[HSE06+D3(BJ)] C2H4N2S2 (space group P21/c), at 3 GPa (remark: doubtful): hole effective mass (harmonic mean over directions) = 2.477 m₀
[OFR2] yttrium iridium telluride (Y₄IrTe₃) (space group Cmmm, #65), atomic ordering with P2/m symmetry (remark: doubtful: a label or description may not fit the structure that was computed): density of states N(E) averaged over approximately EF ± 0.4 eV = 0.645 states/eV per atom
[LDA] MgFeIr2 (space group Fm-3m): density of states N(E) averaged over approximately EF ± 0.2 eV = 0.593 states/eV per atom, mean carrier speed at the Fermi energy = 3.617 10⁵ m/s, DOS spin polarization near EF = 60.19 %, largest on-site spin moment = 2.976 μ_B
[WC] tin vanadium molybdenum sulfide (SnVMoS₆) (space group P3m1, #156), at 3 gigapascals: density of states N(E) averaged over approximately EF ± 0.2 eV = 0.311 states/eV per atom, DOS spin polarization near EF = 31.22 %, largest on-site spin moment = 0.999 μ_B
[r²SCAN+rVV10] magnesium bismuth oxide (Mg₄Bi₂O) (space group I4/mmm, #139): computed E_gap = 0.2 eV
[PBEsol] ZrAl2N (space group Cmmm), on the lattice of ZrTi2N: density of states N(E) averaged over approximately EF ± 0.2 eV = 0.547 states/eV per atom, mean carrier speed at the Fermi energy = 4.678 10⁵ m/s
[HSE06] AlB₅N₃Sb₃ (space group Amm2, #38) (remark: doubtful: it includes the strain energy of another functional's geometry): heat of formation = 0.3 eV/atom
[PBEsol+DMFT] cesium potassium vanadium bromide (Cs₂KVBr₆) (space group Fm3̄m, #225), with the lattice vectors of Cs₂KVCl₆: computed E_gap = 1.0 eV
[PBEsol] CuAgBiF8 (space group Cm), -2.25% uniaxial strain along [100], other dimensions held: total magnetic moment per atom = 0.1 Bohr magnetons per atom
[HSE06] beta1-trinickel silicide, under +2.4% shear between [110] and [001]: computed E_gap = 0.0 eV [expt.: unstrained Ni3Si (Pm-3m): band gap = 0 eV (metallic, no gap)]
[rSCAN] TaRh3B (space group Pm-3m): density of states N(E) averaged over approximately EF ± 0.2 eV = 1.291 states/eV per atom
[mBEEF] chromium platinum nitride (Cr₃PtN) (space group P4̄m2, #115): computed E_gap = 0.0 eV
[GFN1-xTB (tight binding)] BiTe (bismuth monotelluride) (space group P6₃/mmc, #194): total energy with respect to the NaCl-type structure = 56.98 meV/atom
[PBEsol] TiCu3Al8 (space group C222), at 12 GPa: density of states N(E) averaged over approximately EF ± 0.4 eV = 0.381 states/eV per atom
[rSCAN] Heusler LuNi₂Sn (space group Fm3̄m, #225), with the lattice vectors of UNi₂Sn: density of states N(E) averaged over approximately EF ± 0.2 eV = 0.624 states/eV per atom, mean carrier speed at the Fermi energy = 4.094 10⁵ m/s, largest on-site spin moment = 0.000 μ_B
[HISS+SOC] CoAgSn6 (space group R-3): density of states N(E) averaged over approximately EF ± 0.2 eV = 0.332 states/eV per atom